Computed values

Task: estimate the r2SCAN on r2SCAN+rVV10 geometries result for a surface O atom (bonded to H and Si, and to Hf of the adsorbate; level with the adsorbate-free surface's top heavy atom) beside the adsorbed product of the step O-Hf(NEtMe)3* + H2Se → O-Hf(NEtMe)2(SeH)* + HNEtMe (earlier: Hf(NEtMe)4 binds at O-H and loses NEtMe as HNEtMe) on (101) surface of α-cristobalite SiO2 with a single-silanol density of 4.9 nm⁻² (surface coverage 0.61 nm⁻²) (remark: the product may have lower forms).
Answer: Bader charge of O (ground state) -1.49 e and Bader charge of O (with the core hole, counting its charge) -0.91 e

Task: estimate the r²SCAN result for Cu in an interstitial position in monoclinic HfO2 (P21/c, monoclinic) (in the q = +1 charge state).
Answer: Bader charge of O (one atom 1.9 Å from the defect's centre) -1.27 e, Bader charge of O (mean over 2 atoms 2.0 Å from the defect's centre) -1.32 e, Bader charge of O (one atom 2.4 Å from the defect's centre) -1.37 e, Bader charge of O (one atom 2.5 Å from the defect's centre) -1.30 e, Bader charge of O (one atom 2.6 Å from the defect's centre) -1.31 e and Bader charge of Hf (one atom 2.6 Å from the defect's centre) 2.60 e